film of Sc5Si3 (10-10) (P63/mcm) on HgCdO2 (11-1) (C2/m) by r2SCAN+rVV10 → shortest interatomic distance across the interface 1.81 Å, interface dipole (ID) -1.10 eV
Fm-3m PrH2(111) on Fd-3m Ge(111) by r2SCAN+rVV10 → shortest interatomic distance across the interface 3.23 Å
Pmmn CuTe(001) on P-4m2 AlGaAs2(100) [zincblende (110)] by r2SCAN+rVV10 → shortest interatomic distance across the interface 3.69 Å, interface dipole (ID) -0.246 eV
film of VTc (100) (Pm-3m) on SnO2 (110) (P42/mnm) by r2SCAN+rVV10 → shortest interatomic distance across the interface 1.83 Å, interface dipole (ID) -1.83 eV